Formula	Case	Functional	Remark	QCC C_Q for Zn-67 [MHz]
amorphous In-Zn oxide (In:Zn = 1:2)	Zn atom (bonded to 4 O and 1 H; to 4 O without the defect; 1.84 Å from the defect) at interstitial H (charge -1; as H on metal; nearest metals Zn at 1.6 Å, Zn at 1.8 Å, Zn at 2.3 Å, Zn at 3.1 Å and In at 3.3 Å)	HSE06 on r2SCAN geometries	such values missed their lab check; a learned potential made the glass; usually not the lowest form at this charge; includes a lasting rearrangement of the glass	20.4
amorphous InGaZnO_x (In/Ga/Zn molar ratio 1/1/4)	Zn atom (bonded to 4 O; 3.96 Å from the defect) at an O vacancy (charge 0; the missing O was bonded to 4 Zn; nearest metals Zn at 1.7 Å, Zn at 1.9 Å, Zn at 1.9 Å, Zn at 3.0 Å and In at 3.4 Å)	HSE06 on r2SCAN geometries	such values missed their lab check; a learned potential made the glass	23.3